Computed values

* clean (111) surface of copper, reaction Ru(tmm)(CO)3 → Ru(tmm)(CO)2* + CO* (Ru(tmm)(CO)3 = tricarbonyl(trimethylenemethane)ruthenium) at a full inhibitor layer of pivalic acid (bound by tBuCOOH → C5H9O2* + ½ H2; 3.4 per nm²), less one molecule per cell,, 1.48 nm² cell, gas at 10 Pa: transition-state theory on r2SCAN+rVV10 (remark: not checked against measurements; an unconfirmed saddle; the inhibitors move aside, over an unknown barrier; with estimated vibrations) Arrhenius E$_{a}$ of the reaction from the adsorbed state at 250 °C 0.42 eV, log10 of the frequency factor for reaction of the adsorbed molecule in s⁻¹ at 250 °C 13.1, lg(k/s⁻¹) for the reaction starting from the adsorbed state, 250 °C 9.0, log10 of the reverse rate constant in s⁻¹ at 250 °C 8.2, log10 of the site-normalised forward rate (s⁻¹) at 250 °C, reverse step neglected 4.2
* clean (110) surface of tungsten, reaction Ru(tmm)(CO)3 → C7H5O3Ru* + H* (by C-H scission; Ru(tmm)(CO)3 = tricarbonyl(trimethylenemethane)ruthenium) at a full inhibitor layer of ethanol (bound by EtOH → C2H5O* + ½ H2; 6.7 per nm²), 1.48 nm² cell, gas at 10 Pa: transition-state theory on rev-vdW-DF2//r2SCAN+rVV10 (remark: not checked against measurements; from a constrained structure, not a true saddle; the inhibitors move aside, over an unknown barrier; the top may be a constrained point on the way into the layer; with estimated vibrations) Arrhenius E$_{a}$ of the reaction from the adsorbed state at 250 °C 3.68 eV, lg(k/s⁻¹) for the reaction starting from the adsorbed state, 250 °C -25.6, log10 of the reverse rate constant in s⁻¹ at 250 °C -4.9, log10 γ (γ = reaction probability per collision) at 250 °C -41.0
* TiN (100), bare, reaction CF3C2H4SH → C3H4F3S* + H* (by S-H scission, on the surface's metal atoms), 1.16 nm² cell, gas at 10 Pa: transition-state theory on rev-vdW-DF2//r2SCAN+rVV10 (remark: this method missed its lab check on sticking probabilities; a structure isn't fully relaxed) Arrhenius E$_{a}$ of the reaction from the adsorbed state at 250 °C 0.47 eV, lg(k/s⁻¹) for the reaction starting from the adsorbed state, 250 °C 8.7, log10 of the reverse rate constant in s⁻¹ at 250 °C 6.6, log10 γ (γ = reaction probability per collision) at 250 °C -2.2
* clean (0001) surface of ruthenium, reaction HfCp(NMe2)3 → C11H22HfN3* + H* (by C-H scission; HfCp(NMe2)3 = (cyclopentadienyl)tris(dimethylamido)hafnium) at a full inhibitor layer of pivalic acid (bound by tBuCOOH → C5H9O2* + ½ H2; 3.8 per nm²), less one molecule per cell,, 1.57 nm² cell, gas at 10 Pa: transition-state theory on r2SCAN+rVV10 (remark: not checked against measurements; an unconfirmed saddle; the inhibitors move aside, over an unknown barrier; with estimated vibrations) Arrhenius E$_{a}$ of the reaction from the adsorbed state at 250 °C 0.60 eV, log10 of the frequency factor for reaction of the adsorbed molecule in s⁻¹ at 250 °C 8.4, lg(k/s⁻¹) for the reaction starting from the adsorbed state, 250 °C 2.6, log10 of the reverse rate constant in s⁻¹ at 250 °C 3.3, log10 γ (γ = reaction probability per collision) at 250 °C -10.4
* α-cristobalite SiO$_{2}$(101) with 4.9 Q³ silanols per nm², reaction O-H* + Ru(EtCp)2 → O-Ru(EtCp)* + EtCpH (Ru(EtCp)2 = bis(ethylcyclopentadienyl)ruthenium) at a full inhibitor layer of (dimethylamino)trimethylsilane (bound by SiMe3(NMe2) + H* → SiC3H9* + C2H7N; 2.5 per nm²), less one molecule per cell,, 1.63 nm² cell, gas at 10 Pa: transition-state theory on HSE06-D3(BJ)//r2SCAN+rVV10 (remark: not checked against measurements; from a constrained structure, not a true saddle; with estimated vibrations) Arrhenius E$_{a}$ of the reaction from the adsorbed state at 250 °C 2.69 eV, lg(k/s⁻¹) for the reaction starting from the adsorbed state, 250 °C -14.8, log10 of the reverse rate constant in s⁻¹ at 250 °C 4.1, log10 γ (γ = reaction probability per collision) at 250 °C -25.6
* a-Si$_{3}$N$_{4}$ with 4.3 NH$_{2}$/nm² and 4.3 NH/nm², reaction [C5H7O2]* + Hf(NO3)4 → NO3* + [C5H7O2]Hf(NO3)3 at a full inhibitor layer of acetylacetone (enol) (bound by Hacac + NH2* → C5H7O2* + NH3; 3.4 per nm²), 1.16 nm² cell, gas at 10 Pa: transition-state theory on r2SCAN+rVV10 (remark: not checked against measurements; a higher saddle may lie on the way; from a constrained structure, not a true saddle; its edge-sharing tetrahedra may be unusually reactive; one patch of a glass that a learned potential made; the slab has a lower form; with estimated vibrations) Arrhenius E$_{a}$ of the reaction from the adsorbed state at 250 °C 4.38 eV, log10 of the frequency factor for reaction of the adsorbed molecule in s⁻¹ at 250 °C 13.1, lg(k/s⁻¹) for the reaction starting from the adsorbed state, 250 °C -29.1, log10 of the reverse rate constant in s⁻¹ at 250 °C -19.8, log10 γ (γ = reaction probability per collision) at 250 °C -34.4
* a-HfO$_{2}$ (6.7 OH/nm²), reaction [C6H5S]* + HfCl4 → Cl* + [C6H5S]HfCl3 at a full inhibitor layer of benzenethiol (bound by PhSH + OH* → C6H5S* + H2O; 4.2 per nm²), less one molecule per cell,, 1.19 nm² cell, gas at 10 Pa: transition-state theory on optB88-vdW//r2SCAN+rVV10 (remark: not checked against measurements; from a constrained structure, not a true saddle; one patch of a glass that a learned potential made; the products lie above the transition state; with estimated vibrations) Arrhenius E$_{a}$ of the reaction from the adsorbed state at 250 °C 0.51 eV, lg(k/s⁻¹) for the reaction starting from the adsorbed state, 250 °C 8.2, log10 γ (γ = reaction probability per collision) at 250 °C -0.9
* clean (110) surface of molybdenum, reaction SiMe3(NHSiMe3) → C6H18NSi2* + H* (by C-H scission; SiMe3(NHSiMe3) = hexamethyldisilazane), 1.12 nm² cell, gas at 10 Pa: transition-state theory on optB88-vdW//r2SCAN+rVV10 (remark: r2SCAN+rVV10 missed its lab check on sticking probabilities; with estimated vibrations) Arrhenius E$_{a}$ of the reaction from the adsorbed state at 250 °C 0.44 eV, lg(k/s⁻¹) for the reaction starting from the adsorbed state, 250 °C 9.3, log10 of the reverse rate constant in s⁻¹ at 250 °C -1.1, log10 γ (γ = reaction probability per collision) at 250 °C -1.5
* Cu2O(100) with 5.6 bridging OH per nm² (a model of copper's native oxide), reaction OH* + EtOH → OEt* + H2O (EtOH = ethanol), 1.43 nm² cell, gas at 10 Pa: transition-state theory on rev-vdW-DF2//r2SCAN+rVV10 (remark: this method missed its lab check on sticking probabilities; a lower path may exist) Arrhenius E$_{a}$ of the reaction from the adsorbed state at 250 °C 0.71 eV, lg(k/s⁻¹) for the reaction starting from the adsorbed state, 250 °C 5.2, log10 of the reverse rate constant in s⁻¹ at 250 °C 6.5, log10 γ (γ = reaction probability per collision) at 250 °C -5.9
* Si(100)-(2×1), with one H on each dimer atom, reaction PH2(tBu) → PH(tBu)* + H* (opening one of the surface's Si-Si bonds; PH2(tBu) = (tert-butyl)phosphine), 1.18 nm² cell, gas at 10 Pa: transition-state theory on HSE06-D3(BJ)//r2SCAN+rVV10 (remark: r2SCAN+rVV10 missed its lab check on sticking probabilities) Arrhenius E$_{a}$ of the reaction from the adsorbed state at 250 °C 1.04 eV, lg(k/s⁻¹) for the reaction starting from the adsorbed state, 250 °C 2.1, log10 of the reverse rate constant in s⁻¹ at 250 °C 1.1, log10 of the site-normalised forward rate (s⁻¹) at 250 °C, reverse step neglected -6.5
* a-Al$_{2}$O$_{3}$ (7.2 OH/nm²), reaction O-H* + SiMe3(NMe2) → O-SiMe3* + HNMe2 (SiMe3(NMe2) = (dimethylamino)trimethylsilane), 1.11 nm² cell, gas at 10 Pa: transition-state theory on ωB97M-V//r2SCAN+rVV10 (remark: r2SCAN+rVV10 missed its lab check on sticking probabilities; a higher saddle may lie on the way; one patch of a glass that a learned potential made; the saddle may be that of another motion; the slab has a lower form) Arrhenius E$_{a}$ of the reaction from the adsorbed state at 250 °C 0.88 eV, lg(k/s⁻¹) for the reaction starting from the adsorbed state, 250 °C 4.6, log10 of the reverse rate constant in s⁻¹ at 250 °C 12.9, log10 γ (γ = reaction probability per collision) at 250 °C -4.5